Simulation summary

Within transition-state theory on r2SCAN+rVV10 (no better than guessing on published processes), the initial uptake of SiH4 with no inhibitor on bare Si(100), with buckled dimers (p(2×2)) versus amorphous Si2N2O with 1.7 NH2, 3.4 OH and 3.4 NH per nm² (precursor at 10 Pa) (remark: this method missed its lab check on sticking probabilities; first steps on ideal surfaces, not a film's selectivity; one patch of a glass that a learned potential made; the slab has a lower form; this approach missed its lab check on selectivity) is found to have a base-10 logarithm of the relative uptake rate on bare silicon versus Si2N2O at 400 °C of 9.1, a base-10 logarithm of the relative uptake rate on bare silicon versus Si2N2O at 500 °C of 7.8 and a base-10 logarithm of the relative uptake rate on bare silicon versus Si2N2O at 600 °C of 6.1.